Computed values

crystal, symmetry, theory, antiferromagnetic transition temperature [K], molecular-field ordering temperature [K], Curie-Weiss temperature θ_CW [K], bandwidth of the spin-wave dispersion [meV], maximum magnon propagation speed [km/s], minimum magnon velocity v_min [km/s]
FeRhNbO6, "P42nm, no. 102", r²SCAN+U, 138, 179, 101, 36, 6.2, 4.7